First-principles data

C dopant at the coincidence-site-lattice interface between Ir(111) and two stacked graphene sheets, one solute atom per 0.83 nm², matched at 13:16 surface cells, rotated by 13.9°, graphene strained by -0.5% and -0.5%; r²SCAN+rVV10 (remark: the same calculation in r2SCAN missed its lab check; an idealized interface, with no sites tried inside the graphene; may not be fully relaxed); Rice-Wang strengthening energy per solute atom (negative if embrittling) with the solute on the graphene fracture surface: 6.18 eV; change in the work of separation per area (solute on the graphene fracture surface): 1.20 J/m²